DFT results

[r2SCAN+rVV10] SnI4 adsorbed on α-cristobalite SiO2(101) with 4.9 single silanols per nm², coverage 0.61 per nm², intact: shortest hydrogen bond (O-H···I, from the surface's H to the acceptor) = 2.71 Å, largest change in I-Sn bond length on adsorption = 0.028 Å